{"formula": "In3Te2", "sg": "R-3m", "xc": "G0W0@r²SCAN", "Fermi-level band narrowing in r2SCAN-based single-shot GW [%]": -2, "G0W0 occupied bandwidth (r2SCAN starting point) [eV]": 7.61, "G0W0 quasiparticle weight at the Fermi level (r2SCAN starting point)": 0.718}